{"formula": "pyrite IrO2", "case": "Se atom occupying an Ir lattice site, 6.25% Se doping", "xc": "GGA-PBEsol", "average DOS within approximately ±0.4 eV of the Fermi level [states/eV per atom]": 0.567}
{"formula": "rhombohedral MgTiF6", "sg": "R-3, #148", "case": "Bi atom occupying a Mg lattice site, sublattice concentration 1/4", "xc": "GGA-PBEsol", "calculated max. energy gap near EF [eV]": 3.908, "calculated E_LUMO − E_HOMO [eV]": 0.000}
{"formula": "(100) tetragonal YRhAu2 surface", "sg": "I-4m2, #119", "case": "d_slab = 6.2 Å", "xc": "r²SCAN", "work function Φ [eV]": 3.82}
{"formula": "trigonal ScNi2P2", "sg": "P-3m1, #164", "case": "neutral Ni on the P site, periodic cell with 30 atoms", "xc": "GGA-PBEsol", "average DOS within approximately ±0.4 eV of the Fermi level [states/eV per atom]": 0.694}
{"formula": "ZnAs2F12", "sg": "P-1", "xc": "HSE06+D3", "cell volume per atom [Å³/atom]": 12.6}
{"formula": "tetragonal IrCo2Ni2Al5", "sg": "P4mm, #99", "xc": "MS-B86bl", "average DOS within approximately ±0.2 eV of the Fermi level [states/eV per atom]": 0.313, "spin polarisation near the Fermi level [%]": 28.19, "highest spin magnetic moment among all atomic sites [μB]": 0.740}
{"formula": "SrCaSn", "case": "slab cut parallel to the (110) plane, ca. 11 Å thick, outermost calcium exchanged for lead", "xc": "GGA-PBEsol", "valence band maximum below the vacuum level [eV]": 3.62}
{"formula": "Fr2Ag4Cu2TeS3", "sg": "Cm", "xc": "r²SCAN", "formation enthalpy [eV atom⁻¹]": -0.51}